Calculated properties

At the DFT (r2SCAN) level, Heusler InCu<sub>2</sub>Lu [Fm-3m, #225] (non-spin-polarized) shows a formation energy of -0.35 eV per atom.

According to DFT (r2SCAN), Sc<sub>2</sub>Sr<sub>2</sub>O<sub>5</sub> [Pbam, #55] has a formation energy of -3.45 eV per atom.

At the DFT (r2SCAN) level, BaGa2As2 [P21/c] shows a formation energy of -0.81 eV per atom.

According to DFT (r2SCAN), wolframite TaInO<sub>4</sub> [P2/c, #13] has a formation energy of -2.64 eV per atom.

At the r²SCAN+rVV10 level, ordered MgTe<sub>0.8</sub>Se<sub>0.2</sub> [I-4, #82] shows a formation energy of -1.11 eV per atom.

At the DFT (r2SCAN) level, ordered Cd<sub>0.5</sub>Zn<sub>0.5</sub>SiAs<sub>2</sub> [I-4, #82] shows a formation energy of -0.23 eV per atom.

According to DFT (r2SCAN), pyrochlore Sn<sub>2</sub>Lu<sub>2</sub>O<sub>7</sub> has a formation energy of -2.79 eV per atom.

At the DFT (r2SCAN) level, Sr2NiGa [Amm2] shows a formation energy of -0.23 eV per atom.

According to DFT (r2SCAN), Ir<sub>3</sub>Ta<sub>2</sub>B<sub>5</sub> [C2/m, #12] has a formation energy of -0.32 eV per atom.

At the DFT (r2SCAN) level, ordered Hf<sub>0.75</sub>Ti<sub>0.25</sub>C [P4/mmm, #123] shows a formation energy of -1.02 eV per atom.

At the hybrid DFT (HSE06) level, stannite Cu2ZnGeS4 [I-42m] shows a formation energy of -0.58 eV per atom.

At the hybrid DFT (HSE06) level, TiCr<sub>2</sub>O<sub>5</sub> [Cmcm, #63] shows a formation energy of -2.64 eV per atom.

According to DFT (r2SCAN), NbInO<sub>3</sub> [C2/m, #12] has a formation energy of -2.28 eV per atom.

At the B3LYP level, InAg<sub>8</sub>La<sub>7</sub>O<sub>16</sub> [R-3m, #166] shows a formation energy of -2.28 eV per atom.

According to DFT (r2SCAN), Mn<sub>2</sub>BaAs<sub>2</sub> [I4/mmm, #139] has a formation energy of -0.99 eV per atom.

According to DFT (r2SCAN), Ti<sub>15</sub>PdPb<sub>16</sub>O<sub>48</sub> [I4mm, #107] has a formation energy of -2.42 eV per atom.

At the r²SCAN+rVV10 level, HfB<sub>12</sub> [Fm-3m, #225] shows a formation energy of -0.20 eV per atom.

According to r²SCAN0, Zr<sub>7</sub>YBa<sub>16</sub>O<sub>32</sub> [P4/mmm, #123] has a formation energy of -3.35 eV per atom.

According to r²SCANh, Zn<sub>7</sub>SrBa<sub>8</sub>As<sub>8</sub>F<sub>8</sub> [I-4m2, #119] has a formation energy of -2.15 eV per atom.

At the DFT (r2SCAN) level, Sn<sub>7</sub>Co<sub>3</sub> [Im-3m, #229] shows a formation energy of 0.12 eV per atom.

According to DFT (r2SCAN), Ni<sub>4</sub>Sc<sub>3</sub>Si<sub>4</sub> [Immm, #71] has a formation energy of -0.86 eV per atom.

At the DFT (r2SCAN) level, YFeB2 [Pnma] shows a formation energy of -0.42 eV per atom.

According to DFT (r2SCAN), Hf2NiAl3 [P63/mmc] has a formation energy of -0.58 eV per atom.

According to DFT (r2SCAN), Mn3Pd12Ga [P4mm] has a formation energy of -0.39 eV per atom.